Simulation summary

According to HSE06 on r2SCAN geometries, an O atom (bonded to 2 In and 2 Zn at 1.89 to 2.29 Å) in amorphous phase of In-Ga-Zn-O with 5:1:3 cation stoichiometry (pristine structure from quench run 4) (remark: such values missed their lab check; a learned potential made the glass) has a C_Q(¹⁷O) of 2.01 MHz.
At the rev-vdW-DF2 level, the Al(C2H5)2* fragmentation step giving Al(C2H5)* + C2H5* on a θ-CuAl2(001) slab terminated by Al shows a r(Al···C) of the scissile bond in the transition structure of 2.77 Å, an imaginary frequency of the transition state (magnitude, rigid slab) of 51 cm⁻¹, a total net Bader charge of the adsorbed species in the TS geometry of -0.25 e and a ΔE_ZPE‡ for the forward reaction of 0.00 eV.
According to transition-state theory on r2SCAN+rVV10 (no better than guessing on published processes), the initial uptake of HfCl4 after the inhibitor 1,3-dimethylimidazol-2-ylidene (100 Pa; a layer with a one-molecule gap in each cell wherever it stays) on bare W(110) versus amorphous Si3N4 with 4.3 NH2 and 4.3 NH per nm² (partial pressure of the precursor: 10 Pa) (remark: this method missed its lab check on sticking probabilities; first steps on ideal surfaces, not a film's selectivity; one patch of a glass that a learned potential made; the slab has a lower form; this approach missed its lab check on selectivity; uptake on Si3N4 may be too high; uptake on W(110) may be too high) has a log10 of the relative uptake rate on W(110) versus Si3N4 at 150 °C of 0.0, a log10 of the relative uptake rate on W(110) versus Si3N4 at 250 °C of 0.0 and a log10 of the relative uptake rate on W(110) versus Si3N4 at 350 °C of 0.0.
At the HSE06 on r2SCAN geometries level, an In atom (bonded to 5 O; to 6 O without the defect; 3.50 Å from the defect) at interstitial H (charge -1; as H on metal; nearest metals In at 1.8 Å, In at 2.0 Å, Ga at 2.4 Å, In at 2.9 Å and In at 3.5 Å) in a-InGaO (In:Ga = 3:1) (remark: such values missed their lab check, which had only other elements; a learned potential made the glass; usually not the lowest form at this charge; includes a lasting rearrangement of the glass) shows a ¹¹⁵In NQCC (C_Q) of -190 MHz.